Simulation summary

r²SCAN run on GaN (gallium(III) nitride) [P6_3mc, hexagonal], ordered alloy with Cd substituting for 1 of 8 Ga atoms, wurtzite structure, neutral Ga7CdN8 cell of symmetry P3m1, in shear on (10-10) along [-12-10], other stresses relaxed (remark: run without spin, though a magnetic state lies lower at the highest stress) finished: distance between the Ga-N neighbours that the load stretches most (at 17.5% shear strain) = 2.029 Å, distance between the Ga-N neighbours that the load stretches most (at 21% shear strain) = 2.044 Å, distance between the Ga-N neighbours that the load stretches most (at 24.5% shear strain) = 2.061 Å, distance between the Ga-N neighbours that the load stretches most (at 28% shear strain) = 2.088 Å